Calculated properties

Compound & Symmetry & Case & Theory & Remark & Result \\
\hline
Sc2Ni2In & P4/mbm, #127 & cell and coordinates from the r²SCAN meta-GGA & HSE & - & ⟨v_F⟩ 5.94 ×10⁵ m/s \\
*CH3NC(CH2)NCH2 → *CH3NC(CH2)NCH + *H over Ru(10-11) & - & - & harmonic transition-state theory on RPBE//rev-vdW-DF2 & - & log₁₀ of the forward rate constant k_f (s⁻¹) at 200 °C 8.6; log₁₀ of the forward rate constant k_f (s⁻¹) at 300 °C 9.5; log₁₀ of the forward rate constant k_f (s⁻¹) at 400 °C 10.0; log10 of the backward rate constant in site⁻¹ s⁻¹ at 300 °C and unit coverages 6.3 \\
gaseous Ta(NEt)Me3 & - & - & PBE0-D3(BJ) & - & interatomic distance between the central tantalum atom and the nitrogen atom of the ligand 1.752 angstrom; interatomic distance between the central tantalum atom and the carbon atom of the ligand 2.152 angstrom; IAO partial charge of the central Ta atom 1.44 e; atoms-in-molecules (AIM) charge of the central Ta atom 2.37 e \\
CH3NHCH2 adspecies on the Si termination of CoSi2(111) & - & - & rev-vdW-DF2 & - & d_min(C–Co), adsorbate C to surface Co 2.08 angstrom; d_min(N–Si), adsorbate N to surface Si 1.91 angstrom; C–H bond distance in the adsorbate 1.10 angstrom; longest intra-adsorbate C-N bond length 1.51 angstrom; N–H bond distance in the adsorbate 1.03 angstrom \\
the aqueous equilibrium [GeCl4(H2O)] + Cl⁻ ⇌ [GeCl5(H2O)]⁻ & - & - & r2SCAN-D4/SMD//B3LYP-D4 with 12 explicit outer waters & the same calculation in ωB97M-V/SMD missed its lab check; the method's mean absolute error on like measurements is 1.9 log units; a species often fell apart among outer waters & log10 K_assoc at T = 25 °C -0.6 \\
initially bare Mo(110), after adsorbing 3.6 F per nm² & - & 0.84 nm² cell & r2SCAN+rVV10 & - & number of broken back bonds per cell 0.0 \\
pristine NiAl(110) & - & surface Al atom (bonded to 6 Ni and 3 Al, and to N of the adsorbate; 0.2 Å above the adsorbate-free surface's top heavy atom) beside intact adsorbed SiH2(NMe2)2, coverage 1.08 × 10¹⁴ cm⁻² & RPBE ΔSCF on r2SCAN+rVV10 geometries & its lab check passed, but had no case like this & Al 2p3/2 BE shift from the substrate signal 0.41 eV \\
polar Pca2₁ Hf0.5Zr0.5O2 with cation-site fractions of 6.25% Gd and 6.25% Ta & - & fully relaxed (zero stress), one Hf14Zr14Gd2Ta2O64 SQS realization, single ferroelectric domain, Voigt axes 1 ∥ long lattice vector and 3 ∥ P counted from fluorite & LDA & not checked against measurements & elastic constant C44 88 GPa; elastic constant C55 93 GPa; elastic constant C66 133 GPa \\
gaseous HfF(NMe2)⁺ & - & doublet, cation of: (dimethylamido)fluorohafnium & ωB97X-D3(BJ) & - & zero-point vibrational energy (ZPVE) 2.304 eV \\
SiO2 (amorphous, 4.1 surface OH per nm²) & - & C atom (in C4H12N, which has no bond to the surface; bonded to N and 3 C) of reacted tBuNH2 (turned into C4H12N (with H from the slab, with no bond to the surface)), coverage 0.69 × 10¹⁴ cm⁻² & PBEsol ΔSCF on r2SCAN+rVV10 geometries & not checked against measurements; one small patch, and a learned potential made the glass; the surface is metastable, as it has a lower form; other products may be lower & core-level C 1s binding-energy shift (relative to C bonded to N and 3 C in gaseous tBuNH2) 0.91 eV \\
dissociative ionization of gas-phase GaH3 by electron impact to give GaH2⁺ + H + 2e⁻ & - & - & r2SCAN-D4//ωB97X-D3(BJ) & not checked against measurements & thermochemical threshold E_th(0 K) 10.47 eV \\
an O vacancy with 2 N in place of 2 O beside it near the interface of amorphous Al2O3 on amorphous InGaZnO4 & - & 0.7 Å into the amorphous InGaZnO4 from interface 2 & TASK & one site in one model; shallow levels aren't counted; the defect moves or rebonds away from this site; includes a wider rearrangement of the stack & stable defect charge at E_F − E_V = 0, with E_V that of a-InGaZnO4 4 e; stable defect charge for the Fermi level at the bottom of the conduction band of amorphous InGaZnO4 -2 e \\
reaction [Ge(OH)5]⁻ + H2O ⇌ [Ge(OH)6]²⁻ + H⁺ in aqueous solution & - & - & DLPNO-CCSD(T)/CBS//B3LYP-D4 plus ωB97M-V/SMD solvation with no outer waters and a literature proton hydration energy & the same calculation in ωB97M-V/SMD missed its lab check; the method's mean absolute error on like measurements is 4.4 log units & pKa (25 °C) 24.4 \\
gas-phase EI fragmentation Si2H4 + e⁻ → [SiH2]⁺ + SiH2 + 2e⁻ & - & parent molecule: disilene & ωB97M-V//ωB97X-D3(BJ) & not checked against measurements & thermochemical threshold E_th(0 K) 11.38 eV \\
the reaction Al(CH3)3F* + IrF5* → Al(CH3)2F* + Ir(CH3)F5* on Al/Ir-terminated IrAl(110) & - & - & harmonic transition-state theory on rev-vdW-DF2 & this method missed its lab check on barriers; probably too high; only an estimate, as no saddle converged & lg(k_f/s⁻¹) at 200 °C, site-normalised, unit coverages -3.1; lg(k_f/s⁻¹) at 300 °C, site-normalised, unit coverages -0.1; lg(k_f/s⁻¹) at 400 °C, site-normalised, unit coverages 2.1; log10 of the backward rate constant in site⁻¹ s⁻¹ at 300 °C and unit coverages 5.3 \\
InGaZnO4 in the amorphous phase & - & O atom (bonded to 1 In, 2 Ga and 1 Zn; to 1 In, 1 Ga and 1 Zn without the defect; 3.83 Å from the defect) at interstitial H (charge -1; as a hydroxyl; nearest metals Ga at 2.4 Å, Zn at 2.7 Å, In at 2.7 Å, Ga at 2.9 Å and Ga at 3.0 Å) & r²SCAN & such values missed their lab check; a learned potential made the glass; metals trap two of the electrons, and in HSE06 such forms are almost never as stable as charge +1; includes a lasting rearrangement of the glass; the sign means little, as η is near 1 & ¹⁷O quadrupole coupling constant (C_Q) 1.64 MHz; EFG tensor asymmetry 0.92 \\